Simulation summary

[a collision-limit estimate on CCSD(T)//PBE0-D3(BJ) with Lindemann falloff] gas-phase reaction CH3C(O)CHCO → OCCHCO + CH3 (remark: not checked against measurements): decadic logarithm of the maximum rate coefficient in s⁻¹ at 300 °C in 100 Pa of N2 = -13.3
[a collision-limit estimate on ωB97M(2)//PBE0-D3(BJ) with Lindemann falloff] gas-phase reaction BH2OC(CH3)(CHC(CH3)(O)) → BHOC(CH3)(CHC(CH3)(O)) + H (remark: not checked against measurements): decadic logarithm of the maximum rate coefficient in s⁻¹ at 300 °C in 100 Pa of N2 = -6.4
[a collision-limit estimate on ωB97M(2)//PBE0-D3(BJ) with Lindemann falloff] gas-phase reaction CH3CH(CH3)NCCHNC(CH3)CH3 → CH3C(CH3)NCH + CH3CH(CH3)NC (remark: not checked against measurements): decadic logarithm of the maximum rate coefficient in s⁻¹ at 300 °C in 100 Pa of N2 = 2.8
[a collision-limit estimate on ωB97M(2)//PBE0-D3(BJ) with Lindemann falloff] the gas-phase reaction Al(N(CH3)2)2I → Al(N(CH3)2)I + N(CH3)2 (remark: not checked against measurements): decadic logarithm of the maximum rate coefficient in s⁻¹ at 300 °C in 100 Pa of N2 = -14.5
[a collision-limit estimate on r2SCAN-D4//PBE0-D3(BJ) with Lindemann falloff] gas-phase reaction CH2NCCH → CH2N + CHC (remark: not checked against measurements): decadic logarithm of the maximum rate coefficient in s⁻¹ at 300 °C in 100 Pa of N2 = -22.1
[a collision-limit estimate on r2SCAN-D4//PBE0-D3(BJ) with Lindemann falloff] gas-phase reaction Mo(PhEt)2 → Mo(PhEt) + PhEt, PhEt: ethylbenzene (remark: not checked against measurements): decadic logarithm of the maximum rate coefficient in s⁻¹ at 300 °C in 100 Pa of N2 = -11.5
[a collision-limit estimate on CCSD(T)//PBE0-D3(BJ) with Lindemann falloff] gas-phase reaction cyclo[CH2CH2CH2CH2CH2CH2] → cyclo[CH2CH2CH2CH2CH2CH] + H (remark: not checked against measurements): decadic logarithm of the maximum rate coefficient in s⁻¹ at 300 °C in 100 Pa of N2 = -19.6
[transition-state theory on ωB97M(2)//PBE0-D3(BJ) with Lindemann falloff] gas-phase reaction Hf(N(CH3)2)4 → Hf(CH3NCH2)(N(CH3)2)2 + HN(CH3)2 (remark: the same calculation in ωB97M-V missed its lab check on main-group rates; the saddle lies below the separated products): decadic logarithm of the maximum rate coefficient in s⁻¹ at 300 °C in 100 Pa of N2 = -4.1